| Formula | Symmetry | System | Functional | Remark | Result |
|---|---|---|---|---|---|
| Ba2SeH2 | P-3m1 | - | r2SCAN meta-GGA | - | lattice constant a 4.593 Å; lattice constant c 7.518 Å |
| HgPtCl6 | C2/m | sheet, 1 layer | DFT-LDA | - | calculated smallest direct gap 1.108 eV |
| Ti5Cu | Cmmm | (100) surface, 6.0 Å film | optB88-vdW | doubtful: it includes the strain energy of another functional's geometry | surface energy 1.90 J/m² |
| tetragonal Ti₂NbCN₂ | I4/mmm | (001) surface, d_slab = 12.8 Å | r²SCAN-L | - | work function 2.98 eV |